First-principles data

We ran transition-state theory on rev-vdW-DF2//r²SCAN+rVV10 on the reaction Si(OH)(OtBu)3 → Si(OtBu)3* + OH* (Si(OH)(OtBu)3 = tris(tert-butoxy)(hydroxy)silane) at a full inhibitor layer of (dimethylamino)trimethylsilane (bound by SiMe3(NMe2) → SiC5H14N* + ½ H2; 2.0 per nm²) on bare W(110) (1.48 nm² cell, gas at 10 Pa) (remark: not checked against measurements; a product has no bond to the surface, and might desorb; an unconfirmed saddle; its electronic state is in doubt; other bonds change too; with estimated vibrations) and found that its log10 of the reverse rate constant in s⁻¹ (250 °C) is -15.5.